DFT results

B4NPAs2 in P-4m2 / MACE-MPA-0 (machine-learned potential) (remark: doubtful: it relaxed to a cell whose proportions differ from the given one's by over 8%) / heat of formation -0.03 eV per atom
ZnCo in Pmmn / HSE06 (remark: doubtful: it relaxed to a cell whose proportions differ from the given one's by over 8%) / calculated VBM–CBM gap 0.00 eV
Cu2SrO2 in I4_1/amd, (110) plane strained biaxially by +1% / HSE06 / average volume per atom 15.0 A^3/atom
WSi2 in Pnma / rev-vdW-DF2 / density of electronic states g(E) within roughly 0.4 eV on either side of the Fermi level 0.104 states/eV per atom